DFT results

## C_Si substitutional defect near the SiO2-on-4H-SiC polar-face interfaces (model 3), 0.8 Å into 4H-SiC from interface 1, the Si face (0001) against SiO2, site bonded to 3 C + 1 O
TASK results
remark: one site in one model; the same calculation in HSE06 missed its lab check
effective correlation energy U (charge 0): 1.77 eV
effective correlation energy U (charge -1): 1.20 eV

## Ge vacancy near the SiO2/Si0.5Ge0.5(001) interface (Si0.5Ge0.5 strained to Si), d_int = 9.1 Å in Si0.5Ge0.5 (interface #2), 1NN shell: 2 Ge, 2 Si
r²SCAN results
remark: one site in one model; the same calculation in HSE06 missed its lab check
effective correlation energy U (charge +1): 0.21 eV